[HISS] orthorhombic CrFePd8Au2 [Fmmm] (remark: not the ground state): electronic density of states near the Fermi level (within about 0.4 eV) = 0.330 states/eV per atom, spin polarization ratio near the Fermi energy = -7.19 %, maximum local spin moment = 3.726 μ_B, mixing enthalpy with respect to Pmmm FePd4Au and Pmmm CrPd4Au = 0.524 meV/atom
[r2SCAN+SOC] monoclinic NbAl [C2/m]: electronic density of states near the Fermi level (within about 0.4 eV) = 0.450 states/eV per atom
[GGA-PBEsol] monoclinic Cu3AuSb8 [C2/m]: electronic density of states near the Fermi level (within about 0.4 eV) = 0.448 states/eV per atom, modulus of rigidity (Hill average) = 22.52 GPa, VRH-averaged elastic modulus E = 61.76 GPa, max. Γ phonon freq. (computed cell) = 200.8 1/cm, mixing enthalpy with respect to Pnnm CuSb2 and Pnnm AuSb2 = -0.370 meV/atom, polycrystalline Poisson's ratio ν (Hill average) = 0.371
[vdW-DF2] monoclinic ordered Ba0.5Sr0.5Bi5 [C2/m], [010], [100] shear strain component = +6.75%: electronic density of states near the Fermi level (within about 0.4 eV) = 0.533 states/eV per atom
[HSE06 hybrid DFT] L12 CrNi3 [Pm-3m]: electronic density of states near the Fermi level (within about 0.4 eV) = 0.623 states/eV per atom, spin polarization ratio near the Fermi energy = 15.79 %, maximum local spin moment = 3.198 μ_B
[GGA-PBEsol] Ti3TaGe2 [P2/m]: electronic density of states near the Fermi level (within about 0.4 eV) = 0.751 states/eV per atom, max. Γ phonon freq. (computed cell) = 321.1 1/cm
[HSE06 hybrid DFT] HfZrV2Sn2 [Cmcm]: electronic density of states near the Fermi level (within about 0.4 eV) = 0.451 states/eV per atom, modulus of rigidity (Hill average) = 40.31 GPa, VRH-averaged elastic modulus E = 110.2 GPa, max. Γ phonon freq. (computed cell) = 288.2 1/cm, polycrystalline Poisson's ratio ν (Hill average) = 0.367, polycrystalline longitudinal elastic wave velocity vl = 4.668 km s⁻¹
[HSE06 hybrid DFT] cubic Cu3Ga [Pm-3m]: electronic density of states near the Fermi level (within about 0.4 eV) = 0.250 states/eV per atom
[HSE06 hybrid DFT] tetragonal triniobium aluminide (Nb3Al) [P4/mmm]: electronic density of states near the Fermi level (within about 0.4 eV) = 0.518 states/eV per atom, max. Γ phonon freq. (computed cell) = 316.1 1/cm
[optPBE-vdW] Pt2SSeTe2 [Cm]: electronic density of states near the Fermi level (within about 0.4 eV) = 0.337 states/eV per atom
[optB88-vdW] orthorhombic Ga2Al4N3As3 [Pmm2]: electronic density of states near the Fermi level (within about 0.4 eV) = 0.075 states/eV per atom
[r2SCAN meta-GGA] Pb3Si3Ge2 [Pmm2]: electronic density of states near the Fermi level (within about 0.4 eV) = 0.195 states/eV per atom, max. Γ phonon freq. (computed cell) = 352.5 1/cm, mixing enthalpy with respect to Pmm2 Pb3Ge5 and Pmm2 Pb3Si5 = 18.84 meV/atom
[HSE06 hybrid DFT] orthorhombic Ta2Nb3Bi [Amm2]: electronic density of states near the Fermi level (within about 0.4 eV) = 0.537 states/eV per atom, max. Γ phonon freq. (computed cell) = 231.1 1/cm, mixing enthalpy with respect to Cmmm Nb5Bi and Cmmm Ta5Bi = 21.62 meV/atom
[GGA-PBEsol] monoclinic TaAu5 [P2/m]: electronic density of states near the Fermi level (within about 0.4 eV) = 0.647 states/eV per atom, max. Γ phonon freq. (computed cell) = 157.3 1/cm
[TM] monoclinic InGeSn4Te6 [C2/m]: electronic density of states near the Fermi level (within about 0.4 eV) = 0.252 states/eV per atom
[r2SCAN+D4] monoclinic CsRbO2Cl [Cm] (remark: doubtful: the average over energy may be far from the value at the Fermi level itself, and can even change the other way): electronic density of states near the Fermi level (within about 0.4 eV) = 1.060 states/eV per atom
[r2SCAN+SOC] Sc6IrRuPt4 [C2/m] (remark: doubtful: the cells may differ in a second way, such as a distortion that only some of them made, so their differences needn't come from the stated change): electronic density of states near the Fermi level (within about 0.4 eV) = 0.532 states/eV per atom
[r2SCAN meta-GGA] orthorhombic Ti6Mn3Al2Tl [Cmmm], same cell size and shape as Ti6Mn3TlIn2: electronic density of states near the Fermi level (within about 0.4 eV) = 0.564 states/eV per atom
[GGA-PBEsol] TaVSi2P2 [P4mm]: electronic density of states near the Fermi level (within about 0.4 eV) = 0.246 states/eV per atom, max. Γ phonon freq. (computed cell) = 564.1 1/cm
[r2SCAN+D3(BJ)] monoclinic TiSn3Se8 [P2/m], +3.6% strain applied along the [100] axis: electronic density of states near the Fermi level (within about 0.4 eV) = 0.228 states/eV per atom, energy relative to the unstrained structure = 9.165 meV/atom, uniaxial stress (tension positive) = 3.161 GPa
[HSE12s] In2B5N6P [R3m]: electronic density of states near the Fermi level (within about 0.4 eV) = 0.087 states/eV per atom
[HSE06 hybrid DFT] A15 Nb3Ir: electronic density of states near the Fermi level (within about 0.4 eV) = 0.501 states/eV per atom
[HSE06 hybrid DFT] monoclinic CaHfSb2 [Cm]: electronic density of states near the Fermi level (within about 0.4 eV) = 0.193 states/eV per atom
[DFT-LDA] tetragonal Ni2AuSn [I4/mmm]: electronic density of states near the Fermi level (within about 0.4 eV) = 0.538 states/eV per atom